## Se2Te, S-for-Se substitution (S_Se) in a sheet, 1 in 24
PBEsol results
substitution energy: 0.03 eV

## OTi3Zn2 (P4_132, no. 213)
WC results
computed band gap: 0.00 eV

## OPRhY (P4/nmm, no. 129)
PBEsol+DMFT results
largest lasting moment of a d shell in the paramagnet: 0.120 μB
largest instantaneous moment of a d shell: 1.205 μB
mass enhancement of the quasiparticles: 1.108

## Pt (I4/mmm, no. 139)
HSE06 results
density of states within about 0.4 eV of the Fermi level: 0.880 states/eV per atom